Relaxed structures from a DFT study of an N vacancy near the interface of Si3N4 on the polar faces of GaN

They can include metastable forms and reference structures, such as a clean host or a free molecule. Learned potentials proposed many of the starting structures, and made any amorphous part.

A periodic cell (Ga150H42N291Si100, charge -3), relaxed in HSE06:
583
Lattice="11.0371 11.4701 0 -11.9201 11.4701 0 -0.2932 -0.2245 23.9293" pbc="T T T"
H -4.148 10.276 0.042
H 7.322 10.396 0.008
N 9.585 12.711 0.221
N -1.691 12.685 0.446
N 0.096 6.551 0.535
N -0.37 18.146 0.546
N -2.322 4.36 0.639
Ga 0.378 1.889 0.701
N -2.645 15.897 0.686
N 5.657 16.498 0.742
N 2.203 8.845 0.841
N -0.901 9.582 0.806
N -7.134 11.133 0.815
N 4.305 11.082 0.771
N -4.787 13.442 0.842
N 6.512 13.44 0.812
N 3.407 14.199 0.821
N 0.366 15.056 0.838
N -5.63 16.501 0.786
N -1.323 21.182 0.786
N 3.214 5.852 0.928
N -3.137 7.345 0.941
N -6.183 8.118 0.93
N 5.352 8.127 0.912
N -9.284 8.931 0.864
N 1.277 11.888 0.875
N -10.199 12.034 0.941
N 2.631 17.291 0.906
N -3.528 18.883 0.942
N -4.012 10.403 1.031
N 7.454 10.448 1.003
N -7.776 14.201 0.962
Ga 8.279 13.953 1.159
Ga -0.394 4.369 1.342
Ga 1.823 6.992 1.343
Ga -1.27 7.732 1.338
Ga -2.189 10.943 1.324
Ga 9.266 11.051 1.268
Ga -3.062 13.975 1.27
Ga 2.723 4.101 1.414
Ga -3.622 5.541 1.428
Ga 4.894 6.309 1.44
Ga 0.875 10.158 1.393
Ga -10.596 10.304 1.42
Ga 6.085 11.749 1.436
Ga 2.966 12.381 1.445
Ga 0.017 13.157 1.355
Ga 5.255 14.686 1.376
Ga -0.896 16.385 1.421
Ga 4.336 17.769 1.43
Ga 1.375 18.564 1.374
Ga -1.714 19.384 1.358
Ga 3.949 9.327 1.496
Ga -7.522 9.388 1.516
Ga -5.331 11.761 1.455
Ga -8.483 12.468 1.484
Ga -6.022 14.688 1.488
Ga 2.179 15.581 1.458
Ga -3.945 17.086 1.482
Ga -4.429 8.612 1.576
Ga 7.073 8.666 1.559
N -2.667 2.499 3.228
N -0.461 4.792 3.308
N 1.733 7.085 3.348
N -1.33 7.826 3.312
N -2.208 10.937 3.31
N 9.257 10.969 3.269
N -0.04 13.222 3.34
N -3.046 13.991 3.297
N -0.897 16.329 3.346
N -1.758 19.356 3.322
N 0.406 1.758 3.435
N 2.636 4.018 3.387
N -3.574 5.541 3.361
N -6.631 6.337 3.404
N 4.901 6.336 3.415
N -7.524 9.388 3.437
N 3.944 9.366 3.42
N 0.851 10.119 3.372
N -10.615 10.155 3.383
N -5.329 11.681 3.418
N 6.112 11.67 3.397
N -8.382 12.444 3.44
N 3.066 12.427 3.404
N 5.232 14.748 3.358
N -6.155 14.762 3.437
N 2.165 15.488 3.408
N -3.961 17.051 3.403
N 1.29 18.591 3.365
N -4.432 8.615 3.482
N 7.057 8.641 3.469
Ga -2.215 4.253 3.934
Ga 3.081 5.813 3.949
Ga 6.604 13.48 3.919
Ga -1.32 1.277 3.953
Ga 0.858 3.491 3.979
Ga -0.014 6.548 3.969
Ga -3.084 7.318 4.003
Ga 2.154 8.846 4.016
Ga -9.319 8.897 4.029
Ga -0.909 9.62 3.969
Ga -3.976 10.429 4.012
Ga 7.505 10.463 3.993
Ga 1.278 11.918 3.976
Ga -10.21 11.982 3.965
Ga -1.773 12.703 4.001
Ga -4.832 13.47 3.987
Ga -7.953 14.235 4.017
Ga 3.494 14.215 4.018
Ga 0.404 14.991 3.995
Ga -2.645 15.755 3.998
Ga 5.696 16.507 4.009
Ga 2.615 17.296 3.976
Ga -0.45 18.103 4.021
Ga -3.511 18.843 4.024
Ga -1.347 21.17 3.968
Ga -6.211 8.1 4.066
Ga 5.283 8.107 4.063
Ga -7.087 11.185 4.068
Ga 4.373 11.161 4.051
Ga -5.736 16.531 4.052
N -2.238 4.275 5.915
N 3.064 5.816 5.939
N -0.037 6.578 5.946
N -0.923 9.641 5.938
N 6.585 13.464 5.914
N 2.605 17.283 5.949
N -1.363 21.137 5.938
N -1.371 1.232 5.962
N 0.858 3.533 5.973
N -5.339 5.038 5.959
N -3.108 7.341 5.955
N -6.222 8.104 6.004
N 5.262 8.109 6.001
N -9.316 8.885 5.981
N 2.157 8.873 5.972
N -3.989 10.415 5.97
N 7.483 10.427 5.955
N -7.092 11.17 6.017
N 4.366 11.163 6
N -10.184 11.933 5.982
N 1.273 11.927 5.959
N -1.792 12.692 5.969
N -4.865 13.458 5.959
N -7.971 14.23 5.984
N 3.483 14.217 5.976
N 0.396 14.986 5.957
N -2.667 15.753 5.952
N -5.757 16.519 5.993
N -0.479 18.065 5.971
N -3.541 18.831 5.969
Ga -3.563 5.547 6.55
Ga 0.409 1.744 6.581
Ga -2.693 2.497 6.566
Ga 2.614 4.035 6.595
Ga -0.47 4.786 6.572
Ga -6.667 6.305 6.592
Ga 4.813 6.31 6.598
Ga 1.736 7.076 6.577
Ga -1.343 7.865 6.588
Ga -4.44 8.623 6.576
Ga 7.035 8.643 6.575
Ga -7.553 9.384 6.614
Ga 3.917 9.374 6.608
Ga 0.834 10.146 6.611
Ga -10.638 10.173 6.614
Ga -2.229 10.905 6.614
Ga 9.242 10.933 6.604
Ga -5.323 11.68 6.611
Ga 6.144 11.69 6.583
Ga 3.03 12.439 6.612
Ga -8.44 12.452 6.617
Ga -0.029 13.203 6.621
Ga -3.116 13.967 6.598
Ga -6.208 14.722 6.595
Ga 5.258 14.717 6.576
Ga 2.164 15.501 6.593
Ga -0.905 16.27 6.594
Ga -3.994 17.039 6.576
Ga 1.301 18.568 6.591
Ga -1.784 19.371 6.6
N -2.712 2.502 8.533
N -0.477 4.794 8.54
N -3.585 5.567 8.496
N -6.675 6.292 8.545
N 1.727 7.085 8.533
N -1.356 7.901 8.549
N -4.463 8.629 8.526
N 7.01 8.633 8.524
N 5.238 14.71 8.535
N -0.909 16.264 8.548
N -4.017 17.04 8.514
N 1.292 18.563 8.536
N 0.402 1.734 8.586
N 2.6 4.024 8.566
N 4.803 6.291 8.552
N -7.567 9.363 8.557
N 3.903 9.356 8.553
N 0.828 10.145 8.59
N -10.648 10.152 8.593
N -2.246 10.906 8.581
N 9.226 10.912 8.573
N -5.349 11.666 8.576
N 6.118 11.668 8.554
N -8.449 12.445 8.584
N 3.019 12.437 8.572
N -0.035 13.199 8.598
N -3.139 13.968 8.553
N -6.229 14.709 8.553
N 2.152 15.492 8.555
N -1.795 19.382 8.553
Ga -2.261 4.301 9.12
Ga -5.336 5.018 9.149
Ga -0.044 6.597 9.139
Ga -3.129 7.351 9.122
Ga -6.228 8.085 9.137
Ga 5.246 8.083 9.137
Ga -2.695 15.772 9.132
Ga -0.48 18.078 9.134
Ga -3.57 18.832 9.119
Ga -1.377 1.236 9.177
Ga 0.846 3.517 9.225
Ga 3.024 5.802 9.202
Ga -9.331 8.867 9.213
Ga 2.142 8.853 9.217
Ga -4.019 10.395 9.199
Ga 7.455 10.404 9.184
Ga -7.142 11.148 9.18
Ga 4.333 11.141 9.168
Ga -1.815 12.694 9.199
Ga -4.91 13.45 9.198
Ga 6.563 13.452 9.178
Ga -8.005 14.227 9.219
Ga 3.471 14.222 9.207
Ga 0.41 14.986 9.236
Ga -5.776 16.49 9.157
Ga 2.587 17.274 9.192
Ga -0.919 9.67 9.286
Ga -10.199 11.924 9.263
Ga 1.28 11.908 9.274
Ga -1.36 21.159 9.279
N -2.281 4.339 11.049
N -3.135 7.373 11.042
N -3.577 18.845 11.034
N -1.416 1.242 11.126
N -5.336 4.981 11.104
N -0.069 6.631 11.066
N -6.229 8.046 11.075
N 5.241 8.037 11.076
N -7.193 11.092 11.118
N 4.28 11.084 11.107
N -1.851 12.705 11.141
N 6.549 13.429 11.15
N -2.715 15.802 11.056
N -5.775 16.449 11.111
N 2.566 17.274 11.138
N -0.502 18.103 11.053
N 0.827 3.53 11.234
N 2.998 5.802 11.155
N -9.331 8.834 11.169
N 2.139 8.823 11.18
N -4.048 10.39 11.174
N 7.425 10.391 11.158
N -10.2 11.9 11.247
N -4.923 13.428 11.17
N -8.019 14.23 11.179
N 3.458 14.225 11.163
N 0.393 14.995 11.232
N -0.926 9.733 11.329
N 1.279 11.889 11.253
N -1.367 21.213 11.314
Ga -0.954 16.334 11.647
Ga -2.706 2.562 11.687
Ga -0.524 4.862 11.659
Ga -3.607 5.617 11.718
Ga 4.795 6.238 11.707
Ga -6.678 6.25 11.701
Ga -4.481 8.579 11.716
Ga 6.991 8.581 11.698
Ga -7.548 9.28 11.742
Ga 3.924 9.272 11.744
Ga -5.443 11.625 11.737
Ga 6.031 11.627 11.717
Ga -3.141 14.026 11.702
Ga -4.044 17.087 11.709
Ga -1.832 19.368 11.725
Ga 0.355 1.711 11.833
Ga 1.659 7.045 11.83
Ga -1.395 7.889 11.756
Ga -0.079 13.176 11.841
Ga -6.252 14.684 11.788
Ga 5.226 14.685 11.773
Ga 1.232 18.525 11.805
Ga 2.599 4.048 11.929
Ga -2.35 10.994 11.875
Ga 9.123 11.002 11.856
Ga -8.432 12.432 11.86
Ga 3.049 12.428 11.851
Ga 2.167 15.523 11.914
Ga -10.549 10.111 11.992
Ga 0.928 10.099 12.011
H 0.214 1.51 13.378
H -8.203 12.575 13.444
H 3.277 12.581 13.434
H -0.211 12.972 13.384
N -2.556 2.944 13.54
N 5.644 11.484 13.548
N -0.713 5.187 13.596
N -3.42 5.757 13.638
N -6.475 6.097 13.595
N 4.993 6.064 13.605
N 6.951 8.246 13.579
N -4.517 8.268 13.606
N -5.829 11.478 13.572
N -2.976 14.404 13.554
N -1.13 16.658 13.575
N -3.846 17.22 13.625
N -1.953 19.271 13.616
N -1.522 7.803 13.655
N -7.44 8.678 13.728
N 4.026 8.652 13.732
N 0.931 18.614 13.719
N 2.919 4.258 13.814
N 1.35 7.12 13.755
N 2.496 15.753 13.787
N -9.924 9.83 13.929
N 8.555 11.463 13.928
N -6.367 14.586 13.893
N 5.121 14.6 13.868
H -0.046 4.525 14.021
N 1.544 9.804 13.961
N -2.914 11.459 13.953
H -0.464 15.997 14.004
Si -2.35 4.558 14.088
H -7.234 9.609 14.117
H 4.235 9.58 14.127
H -5.402 14.847 14.123
H 6.09 14.85 14.092
Si -2.768 16.027 14.073
Si -3.548 18.864 14.136
Si -3.115 7.395 14.179
Si -6.013 7.606 14.199
Si 5.462 7.579 14.182
Si -0.682 18.299 14.246
Si -0.267 6.818 14.301
Si -7.402 16.094 14.38
Si 4.095 16.12 14.355
H 0.422 2.648 14.462
Si 2.348 8.32 14.485
H -2.174 10.965 14.504
H 9.301 10.971 14.475
H 0.018 14.097 14.456
Si 1.914 19.821 14.462
Si -4.537 11.171 14.648
Si 6.934 11.176 14.624
Si -6.331 12.799 14.613
Si 5.144 12.805 14.591
Si -3.092 13.175 14.725
Si 8.374 13.179 14.7
N 0.11 14.854 15.134
N 0.52 3.391 15.155
Si -10.597 10.596 15.231
Si 2.139 3.899 15.286
Si 0.866 10.568 15.265
N -4.671 12.84 15.305
N 6.801 12.84 15.285
Si 1.726 15.381 15.261
N 1.06 12.242 15.531
N -10.417 12.267 15.524
N -1.268 22.102 15.614
N -0.84 10.624 15.671
N -2.711 15.776 15.737
N -2.307 4.292 15.753
N 2.917 14.202 15.818
N -3.495 19.306 15.835
N -1.397 1.821 15.884
N 5.651 7.626 15.885
N -5.843 7.654 15.908
N -3.076 7.8 15.893
N 6.553 10.159 15.917
N -7.29 11.938 15.922
N 4.19 11.929 15.893
N -1.817 13.291 15.91
N -8.604 14.197 15.873
N -0.474 6.735 16.048
N -4.914 10.166 15.952
N -0.866 18.239 15.984
N -8.723 8.072 16.138
N -7.27 16.279 16.111
N 4.232 16.312 16.08
Si -0.888 3.442 16.183
N 2.768 8.01 16.161
Si -1.298 14.913 16.158
Si -0.129 0.779 16.253
Si -0.559 12.239 16.301
Si -8.936 12.641 16.329
Si 2.563 12.649 16.279
H -2.511 5.052 16.39
N 1.9 5.248 16.407
Si 6.991 8.564 16.419
H -2.866 16.557 16.359
N 1.484 16.735 16.372
Si -4.493 8.567 16.473
Si -7.171 7.942 16.889
Si 4.34 7.906 16.89
N -10.238 10.012 16.865
N 1.226 9.96 16.888
Si -6.241 10.862 16.942
Si 5.227 10.854 16.917
Si -2.153 19.027 16.866
Si -1.776 7.483 16.975
Si -7.451 14.796 17.018
Si 4.076 14.819 16.968
H -5.559 13.523 17.113
H 5.973 13.542 17.094
Si 0.033 17.229 17.134
Si 3.384 5.374 17.224
Si 0.445 5.728 17.181
Si 2.969 16.873 17.202
Si -0.856 21.636 17.242
Si -0.427 10.134 17.289
N -7.29 9.588 17.518
N 4.194 9.558 17.496
N -0.425 4.181 17.627
Si 2.468 9.128 17.6
Si -9.017 9.178 17.608
N -0.845 15.672 17.594
N -6.304 13.81 17.749
N 5.225 13.84 17.718
H -5.143 17.465 17.8
N -0.199 0.27 17.947
N -1.257 8.866 17.944
N 2.132 12.821 17.923
N -1.672 20.361 17.882
H -4.727 5.857 17.991
N -0.613 11.73 18.003
N -9.378 12.81 17.986
N -2.558 17.869 18.046
N 4.03 6.68 18.088
N 6.997 8.719 18.126
N 3.499 18.219 18.084
N 3.42 3.982 18.228
N -2.188 6.339 18.187
N -4.461 8.757 18.179
N -5.146 11.577 18.209
N 6.3 11.569 18.174
N 3.01 15.463 18.153
H 1.57 12.088 18.326
H 8.363 13.641 18.294
H -9.984 12.093 18.358
N 0.094 18.262 18.542
N 0.54 6.73 18.602
H -3.186 13.599 18.728
Si -4.024 17.421 18.754
N -1.899 2.171 18.95
Si -4.163 10.347 18.901
Si 7.257 10.32 18.858
Si -3.659 5.82 19.005
Si -9.275 14.169 19.037
Si 2.298 14.181 18.954
Si -1.848 15.342 19.026
Si -1.422 3.858 19.075
N -2.248 13.66 19.11
Si -6.097 12.738 19.192
Si 5.343 12.76 19.183
N 2.081 8.822 19.329
N -9.448 8.909 19.344
Si 9.794 12.11 19.301
N -3.552 15.865 19.285
Si -1.396 17.96 19.336
Si -0.963 6.465 19.427
N 8.878 10.617 19.384
Si -1.564 12.122 19.426
N -3.064 4.326 19.547
N -2.538 10.659 19.505
Si -1.414 9.268 19.647
Si -1.882 20.751 19.581
Si 6.447 8.06 19.695
Si 4.25 6.229 19.808
Si -5.043 8.113 19.759
Si 3.692 17.802 19.831
Si 1.566 7.235 19.948
Si 1.051 18.806 19.923
N 4.49 11.308 19.971
N -7.046 11.425 19.998
N 3.598 13.714 19.991
N 0.965 14.514 20.013
N -0.985 16.435 20.048
N 1.317 2.985 20.131
N -0.523 4.928 20.107
N -6.47 16.355 20.126
N 2.55 5.835 20.243
N -8.064 13.776 20.162
N 4.698 16.531 20.16
N 1.977 17.401 20.239
N -4.44 18.283 20.208
N -4.042 6.877 20.328
N 4.847 7.857 20.269
N -6.681 7.995 20.259
N 6.564 9.672 20.293
N -4.881 9.76 20.341
N -2.065 19.224 20.271
N -1.615 7.757 20.35
N -5.473 13.925 20.354
N 6.009 13.889 20.41
Si -4.75 15.479 20.421
N 1.707 11.805 20.496
N -0.559 21.385 20.54
N -0.048 9.89 20.554
Si -9.845 10.132 20.618
Si 1.694 10.058 20.566
Si 0.7 16.163 20.602
Si 1.125 4.632 20.654
N -9.91 11.864 20.674
Si 4.588 14.967 20.68
Si 4.704 9.66 20.801
Si -6.758 9.768 20.82
Si 3.351 12.204 20.79
Si -6.947 14.834 20.77
Si -3.732 3.401 20.875
Si -8.244 12.236 20.902
N -0.744 0.892 20.971
H -0.967 22.198 21.02
H -0.408 10.689 21.087
N -0.92 12.399 21.13
Si 0.701 13.074 21.061
Si 0.823 1.597 21.199
Si -3.248 18.799 21.441
N 0.662 7.303 21.537
Si -2.821 7.362 21.507
H 0.091 8.142 21.493
H -0.382 19.736 21.526
N 0.201 18.903 21.558
N 3.063 9.829 21.689
N -8.395 9.964 21.706
Si 7.157 9.976 21.896
Si -4.243 10.098 21.93
N -2.438 2.902 21.976
N 7.741 11.613 22.042
N -4.415 15.763 22.135
N -4.307 4.484 22.189
N -3.536 11.751 22.177
N 0.898 4.811 22.347
N 8.131 8.657 22.309
N -3.298 8.756 22.348
H 6.914 12.161 22.284
Si 9.087 12.726 22.299
N 0.341 16.323 22.319
N -1.952 5.995 22.383
N 5.445 10.021 22.403
N -5.978 10.176 22.416
N -7.076 15.132 22.446
N 4.065 15.082 22.36
N -2.332 17.506 22.358
H -4.32 12.302 22.541
N 3.627 12.382 22.467
N -7.849 12.482 22.547
Si -2.081 12.714 22.514
N 1.246 13.759 22.55
N -1.736 14.489 22.531
H -6.305 6.213 22.647
H 5.736 6.177 22.574
Si -0.15 6.136 22.688
Si -0.585 17.739 22.651
N 0.624 2.129 22.775
Si -2.849 15.866 22.831
Si -2.715 4.434 22.853
Si 4.005 10.782 22.946
Si 5.196 16.302 22.889
Si -7.43 10.887 22.995
Si 3.018 13.877 23.023
Si -0.019 14.834 23.044
Si -5.909 16.247 22.962
Si 1.58 3.469 23.183
Si -8.197 14.059 23.163
H -1.262 9.348 23.717
H -1.642 20.938 23.696
H -6.438 7.94 23.841
H 5.092 7.963 23.824
H 1.964 8.628 23.751
H -9.517 8.72 23.773
H -3.483 7.295 23.865
H -3.883 18.818 23.859
